Calculated properties

| compound | symmetry | system | method | remark | result |
|---|---|---|---|---|---|
| Ga7BN8 | Pmm2 | non-spin-polarized | hybrid DFT (HSE06) | - | mass per unit volume 5.98 g/cm³ |
| VAl23Te12S24 | P1 | (010)-oriented surface | DFT (r2SCAN) | may be polar | surface energy per unit area 0.5 J/m² |
| BiAu2Ba2 | Immm | - | r2SCAN+rVV10 | - | mass per unit volume 9.43 g/cm³; ΔE vs. competing phases 64 meV atom⁻¹; cohesive energy 3.76 eV atom⁻¹; density of states at the Fermi level 0.35 per eV per atom |
| Cu6Ge | R-3m | (10-10)-oriented surface | DFT (r2SCAN) | - | work function 4.7 eV |
| SnMn2O6 | Pbcn | (210)-oriented surface | DFT (r2SCAN) | - | surface energy per unit area 1.4 J/m² |
| GaCuSiTe4 | I-4 | - | r2SCAN+rVV10 | - | ΔE vs. competing phases 20 meV atom⁻¹; cohesive energy 3.34 eV atom⁻¹ |
| BiNaS2 | C2/c | (11-1)-oriented surface | DFT (r2SCAN) | - | surface energy per unit area 0.3 J/m² |
| GaKCs2Sb2 | Ibam | - | r2SCAN+rVV10 | - | net spin moment 0.0 μB per atom |
| TcMo3V4 | I4/mmm | (314)-oriented surface | DFT (r2SCAN) | - | work function 4.0 eV |
| Sn4Ni9Te8 | P6_3/mmc | - | DFT (LDA) | - | incompressibility 95 GPa |
| Mg7Dy4Ge6 | C2/m | (001)-oriented surface | DFT (r2SCAN) | - | work function 3.1 eV |
| CoFe | Fd-3m | (331)-oriented surface | DFT (r2SCAN) | - | work function 4.5 eV |
| InLuBa2Te5 | Cmc2_1 | - | r2SCAN+rVV10 | - | calculated E_gap 1.1 eV |
| Mo6TiS8 | P1 | - | DFT (r2SCAN) | - | mass per unit volume 5.43 g/cm³; ΔE vs. competing phases 13 meV atom⁻¹; cohesive energy 5.05 eV atom⁻¹ |
| Sc2CsGe2 | I4/mmm | - | r2SCAN+rVV10 | - | calculated E_gap 0.0 eV |
| Ca8Sb2Te5 | Cmcm | - | r2SCAN+rVV10 | - | incompressibility 37 GPa |
| Al2CdTe4 | Pmn2_1 | carriers: electrons | HSE06 with spin-orbit coupling where it matters, over all directions | - | effective mass of electrons 0.31 m_0 |
| InScSe2 | P6_3/mmc | - | hybrid DFT (HSE06) | - | calculated E_gap 0.5 eV |
| Y8C3N12 | P-31m | - | hybrid DFT (HSE06) | - | net spin moment 0.0 μB per atom |
| Ir4Si3As2Te3 | C2 | - | r2SCAN+rVV10 | - | mass per unit volume 10.17 g/cm³; ΔE vs. competing phases 40 meV atom⁻¹; cohesive energy 5.39 eV atom⁻¹ |
| BaRb2Si2Te2O12 | R-3 | - | r2SCAN+rVV10 | - | ΔEf -2.1 eV atom⁻¹ |
| Ta2S | P4/nmm | - | r2SCAN+rVV10 | - | mass per unit volume 12.90 g/cm³; cohesive energy 7.28 eV atom⁻¹; density of states at the Fermi level 0.612 per eV per atom |
| NaLaCo2O5 | Pnma | - | r2SCAN+U | - | V/N 11 Å^3/atom |
| Ca15PoS14 | P-3m1 | neutral S-site vacancy (V(S)), S-rich regime | DFT (r2SCAN) | - | E_f 5.4 eV |
| TiSi | Pnma | (310)-oriented surface | DFT (r2SCAN) | - | surface energy per unit area 1.7 J/m² |
| Pd2ZnSi | P21 | (021) surface | DFT (r2SCAN) | - | surface energy per unit area 1.3 J/m² |
| Hf4SiN3 | P6_3/mmc | - | DFT (r2SCAN) | - | modulus of elasticity in shear 121 GPa; E-modulus 308 GPa |
| HfSi5N8 | C2/m | - | DFT (r2SCAN) | - | net spin moment 0.0 μB per atom |
| Be2SiS2Cl4 | Ibam | - | DFT (r2SCAN) | - | mass per unit volume 1.87 g/cm³; ΔE vs. competing phases 13 meV atom⁻¹; cohesive energy 3.94 eV atom⁻¹ |
| Cd26AgSe26At | F-43m | - | HSEsol | - | calculated E_gap 1.1 eV |
| BaSe3 | P-421m | - | r2SCAN+rVV10 | - | incompressibility 37 GPa |
| Hg4Ti5 | I4/mmm | - | DFT (r2SCAN) | with spin-orbit coupling | ΔE vs. competing phases 63 meV atom⁻¹ |